Simulation summary

Q: What does r²SCAN+D3(BJ)-ATM give for a (112̄0)-oriented trigonal YGaGe surface (space group P3m1) (thickness t = 4.1 Å) (remark: doubtful: the cells may differ in a second way, such as a distortion that only some of them made, so their differences needn't come from the stated change)?
A: The surface formation energy is 1.17 J/m2.

Q: What does DFT (r2SCAN) give for a (101̄0)-oriented trigonal MgSc₂SnO₆ surface (space group P3̄m1) (thickness t = 5.8 Å)?
A: The surface formation energy is 0.91 J/m2.

Q: What does r²SCAN+SOC give for the (100) surface of BeAg2SnS4 (space group I-42m) (5.2 Å film) (remark: doubtful: it includes the strain energy of another functional's geometry)?
A: The surface formation energy is 0.69 J/m2.

Q: What does r²SCAN+SOC give for a (100)-oriented tetragonal TiRhPtZn surface (space group I4̄m2) (thickness t = 6.0 Å)?
A: The surface formation energy is 2.33 J/m2.

Task: estimate the SevenNet-0 (machine-learned potential) result for a (112̄0)-oriented rhombohedral CaSn₂ surface (space group R3̄m) (thickness t = 11.1 Å).
Answer: surface formation energy 0.50 J/m2

Task: estimate the DFT (PBEsol) result for the (110) surface of Sr2Ir (space group Fm-3m) (10.1 Å film).
Answer: surface formation energy 0.70 J/m2

Task: estimate the PBEsol+D3(BJ) result for a (010)-oriented orthorhombic CsK₂Br₃ surface (space group Immm) (thickness t = 10.3 Å) (remark: doubtful: it includes the strain energy of another functional's geometry).
Answer: surface formation energy 0.19 J/m2

Task: estimate the DFT (r2SCAN) result for a (101)-oriented tetragonal Zr₅Al₃ surface (space group I4/mcm) (thickness t = 9.6 Å).
Answer: surface formation energy 1.77 J/m2

Task: estimate the DFT (PBEsol) result for a (101̄0)-oriented trigonal Y₃PtZn₂ surface (space group P3̄m1) (thickness t = 8.5 Å).
Answer: surface formation energy 1.26 J/m2

Task: estimate the PET-MAD-S 1.6 (machine-learned potential) result for a (111)-oriented cubic Ti₆CSb₂ surface (space group Fm3̄m) (thickness t = 9.6 Å).
Answer: surface formation energy 1.35 J/m2

Q: What does DFT-LDA give for a (100)-oriented monoclinic Al₂S₃ surface (space group C2/m) (thickness t = 7.4 Å)?
A: The surface formation energy is 0.39 J/m2.

Q: What does DFT (PBEsol) give for a (110)-oriented tetragonal Ru₂IrSi₃ surface (space group P4/mmm) (thickness t = 10.4 Å)?
A: The surface formation energy is 1.16 J/m2.

Task: estimate the DFT-LDA result for a (010)-oriented monoclinic ordered Mg₀.₂₅Zn₀.₇₅Se₀.₂₅Te₀.₇₅ surface (space group Cm) (thickness t = 10.7 Å) (remark: doubtful: it includes the strain energy of another functional's geometry).
Answer: surface formation energy 0.41 J/m2

Task: estimate the rev-vdW-DF2 result for a (001)-oriented B19 VPt surface (thickness t = 4.7 Å) (remark: doubtful: it includes the strain energy of another functional's geometry).
Answer: surface formation energy 2.37 J/m2

Task: estimate the PET-MAD-S 1.6 (machine-learned potential) result for a (100)-oriented tetragonal Ti₅WZn₂ surface (space group I4/mmm) (thickness t = 11.3 Å).
Answer: surface formation energy 2.10 J/m2

Task: estimate the DFT (PBEsol) result for the (001) surface of Cu6Zn5Ge (space group P2/m) (19.1 Å film).
Answer: surface formation energy 1.25 J/m2